crystal	space group	theory	remark	formation enthalpy [eV per atom]
In2GeO	I-42d	vdW-DF-cx	-	-0.48
tetradymite Bi2Te2S	-	HSE06+D3(BJ)	-	-0.36
MgHg2S3	Immm	MACE-MPA-0 (machine-learned potential)	-	-0.41
Ta2Nb2Ru	I4/mmm	HSE06	doubtful: it includes the strain energy of another functional's geometry	-0.33